Calculations on UCd (#123) with r²SCAN yield an E_f of 0.14 eV atom⁻¹.
Calculations on HfZr2VN4 (#5) with GGA-PBEsol yield an E_f of -1.66 eV atom⁻¹.
With r²SCAN, we obtain for Mo3CAs (#63) an E_f of -0.10 eV atom⁻¹.
Calculations on ZrMoCN (#160) with WC (remark: doubtful: it includes the strain energy of another functional's geometry) yield an E_f of -0.97 eV atom⁻¹.
With RPA@PBEsol, we obtain for MnCo2Pb (#225) (remark: doubtful: it includes the strain energy of another functional's geometry) an E_f of 0.16 eV atom⁻¹.
Calculations on FeTe (P63/mmc) with MS2 (remark: doubtful: it includes the strain energy of another functional's geometry) yield an E_f of 0.01 eV atom⁻¹.
Calculations on LaPdAs (#109) with BEEF-vdW yield an E_f of -1.19 eV atom⁻¹.
Calculations on HfNiGe (#62) with GGA-PBEsol yield an E_f of -0.81 eV atom⁻¹.
Calculations on IrTl2AsO8 (Cmmm) with GGA-PBEsol yield an E_f of -0.84 eV atom⁻¹.
Calculations on NbTiSe4 (#65) with r²SCAN yield an E_f of -0.97 eV atom⁻¹.
With PET-OMat-S (machine-learned potential), we obtain for Mg5Ir6Al (#71) an E_f of -0.41 eV atom⁻¹.
With RPA@r2SCAN, we obtain for SrZrN2 (#166) an E_f of -1.47 eV atom⁻¹.
With r2SCAN+rVV10, we obtain for NbSn3S2Se6 (#156) an E_f of -0.58 eV atom⁻¹.
Calculations on Pt3Au (#65) with r²SCAN yield an E_f of 0.04 eV atom⁻¹.
Calculations on Ta4VW5 (#123) with r2SCAN+rVV10 yield an E_f of -0.08 eV atom⁻¹.
With GGA-PBEsol, we obtain for SbGa3Se4Te2 (Cm) an E_f of -0.33 eV atom⁻¹.
Calculations on VPt (#221) with WC yield an E_f of -0.20 eV atom⁻¹.
With LDA, we obtain for CeTeF (#129) (remark: doubtful: it includes the strain energy of another functional's geometry) an E_f of -2.57 eV atom⁻¹.
Calculations on NiPbCl6 (#148) with r²SCAN yield an E_f of -0.80 eV atom⁻¹.
Calculations on C5As4 (#161) with r2SCAN+D4 yield an E_f of 1.37 eV atom⁻¹.
Calculations on HfPt2S6 (#12) with MACE-MPA-0+D3(BJ) (machine-learned potential) yield an E_f of -0.80 eV atom⁻¹.
With GGA-PBEsol, we obtain for Ga4AsBi3 (#215) an E_f of 0.00 eV atom⁻¹.
With GGA-PBEsol, we obtain for URu3B2 (#191) an E_f of -0.43 eV atom⁻¹.
Experimentally, HgF (I4/mmm) has a formation enthalpy of -485 kJ/mol for Hg2F2 (298 K). With rev-vdW-DF2, we obtain for mercurous fluoride (#139) an E_f of -1.27 eV atom⁻¹.